Crystal & Symmetry & Case & Theory & Result \\
\hline
barium indium niobate & Fm-3m & - & r2SCANh & formation energy -2.92 eV/atom \\
Zr$_4$HfN$_5$ & P6$_3$/mmc & - & r2SCAN & volume 12.0 Å³/atom \\
Al$_2$GaNi$_2$ & P-3m1 & (11-20) face, no spin & PBEsol & work function 4.80 eV \\
ScZr2Si2 & P4/mbm & - & r2SCAN & shear modulus 90 GPa; Young's modulus 217 GPa \\
CeLi$_2$N$_2$ & P-3m1 & - & HSE06 & computed least direct gap 2.80 eV; computed band gap with spin-orbit coupling 2.69 eV \\
Sc2SbTe & P63/mmc & - & r2SCAN+rVV10 & volume 25.2 Å³/atom \\
Zn$_3$Ta$_3$N & Fd-3m & (211) face & r2SCAN & surface energy 2.26 J/m2 \\
CuPbAsO$_4$ & P-1 & - & r2SCAN+U & computed band gap 2.60 eV \\
Sc$_3$AsS$_2$ & P-3m1 & - & r2SCAN & magnetic moment 0.00 μB/atom \\
Nb$_3$C & P6$_3$22 & - & r2SCAN & density 7.82 g/cm³; energy above competing phases 123 meV/atom; cohesive energy 7.05 eV/atom; states at Fermi level 0.59 per eV per atom \\
Cu2MgSiTe4 & I-42m & - & r2SCAN & shear modulus 23 GPa; Young's modulus 60 GPa \\
orthorhombic indium(II) sulfide & Pnnm & - & AMSET without the carriers' screening of phonons (r2SCAN's bands fitted to HSE06's, with spin-orbit coupling) & share of polar phonons in the pure crystal's scattering of electrons at 600 K 94 %; ratio of the best axis's peak power factor with electrons at 600 K by AMSET to the worst axis's at that doping 1.9; peak power factor with electrons at 600 K by AMSET along the best axis 10.0 μW/(cm K²); conductivity with 10¹⁹ electrons per cm³ at 600 K by AMSET 57 S/cm; mobility with 10¹⁹ electrons per cm³ at 600 K by AMSET 36 cm²/(V s) \\
GaHf$_2$N & P6$_3$/mmc & - & r2SCAN+rVV10 & magnetic moment 0.00 μB/atom \\
parkerite-type Bi$_2$Rh$_3$S$_2$ & - & - & r2SCAN+rVV10 & plasma frequency along a 2.95 eV; plasma frequency along b 2.53 eV; plasma frequency along c 2.36 eV; highest plasma frequency of any direction 2.96 eV \\
Cs$_2$GeTe$_4$ & Pnma & - & r2SCAN & volume 41.6 Å³/atom \\
CuCd2AlTe4 & I-42m & - & r2SCAN+rVV10 & lattice thermal conductivity along a at 300 K by the Boltzmann equation in r2SCAN 4.58 W/(m K); lattice thermal conductivity along b at 300 K by the Boltzmann equation in r2SCAN 4.58 W/(m K); lattice thermal conductivity along c at 300 K by the Boltzmann equation in r2SCAN 3.62 W/(m K); free path beyond which half of the heat is carried at 300 K by the Boltzmann equation in r2SCAN 97.2 nm; mean lattice thermal conductivity with one isotope of each element at 300 K by the Boltzmann equation in r2SCAN 4.31 W/(m K); share of the heat-carrying phonons' scattering that is by four-phonon collisions at 300 K by the Boltzmann equation in r2SCAN 18.1 % \\